Ga₂In₅P₅As₂ [Cm], V_As⁰ center (next to 3 Ga and 1 In), 42-atom cell by GGA-PBEsol (remark: doubtful: it relaxed to a cell whose proportions differ from the given one's by over 8%) => total magnetization of the cell 0.280 Bohr magnetons, maximum local spin moment 0.027 Bohr magnetons
Ga₈P₃As₄Sb [Pm] by HSE => computed maximum gap around the Fermi energy 1.146 eV, computed gap between the highest occupied and lowest unoccupied levels 1.146 eV
Bi₂Pd₃S₂ [I2₁3], W_Bi center, 1 in 8 by r²SCAN+SOC (remark: doubtful: it includes the strain energy of another functional's geometry) => ΔE_sub 3.5 eV
Re₇U₄Si₆ [Im-3m], V_Si⁰ center, 34-atom cell by r²SCAN+D3(BJ) => average DOS within approximately ±0.4 eV of the Fermi level 0.888 states/eV per atom
D019 Ir₃W [P6₃/mmc] by HISS => average DOS within approximately ±0.4 eV of the Fermi level 0.405 states/eV per atom
SrCa2Pt9 [R-3m], Na substituting for Sr, 1 in 4 by r²SCAN (remark: doubtful) => ΔE_sub 2.1 eV
Sc₂Sb₂Se₃Te₃, 2D form by GGA-PBEsol (remark: doubtful) => ionisation energy 4.8 eV
PtLaSi₂ [C2/c], Ge_Si center (3-fold site), 1 in 16 by r²SCAN => average DOS within approximately ±0.4 eV of the Fermi level 0.344 states/eV per atom
MnFeNi6 [P4/mmm], neutral Ni vacancy (next to 4 Mn and 8 Ni), 32-atom cell, from the pure elements by GGA-PBEsol => E_form 2.0 eV
H4NF [P-43m] by vdW-DF3-opt2 => bulk modulus B 53 GPa
WPt5Cu4 [P4/mmm] by r²SCAN => computed band gap Eg 0.0 eV
ordered Sn₀.₂₅Ge₀.₇₅ [Cmcm], V_Sn⁰ center, 32-atom cell, Ge-rich by SG4 (remark: doubtful: it includes the strain energy of another functional's geometry) => E_form 2.6 eV